GdYGe2 in Amm2 (-0.5% biaxial strain in the (100) plane) was studied in GGA-PBEsol, where its unit-cell edge length a equals 3.932 Å, its cell length b equals 4.252 Å, its length of lattice vector c equals 10.61 Å, its ρ_calc equals 7.328 g cm⁻³, its mean nearest-neighbour distance equals 2.798 Å and its shortest center-to-vertex distance in the Gd coordination polyhedron equals 2.939 Å.
Within MEAM (force field), MnFe₂Ni₃ in Pmmm (-1.5% biaxial strain parallel to (100)) is found to have a V/N of 11.4 Å³ per atom.
Within PET-OMat-S (machine-learned potential), AlBP₂ in P4̄m2 (remark: without LO-TO splitting) is found to have a maximum zone-center phonon frequency (no LO-TO splitting) of 670 cm-1.
Within GGA-PBEsol, Ag in Fm-3m is found to have a B0 of 119 GPa. When it is measured, the bulk modulus is 103 GPa (fcc, polycrystal).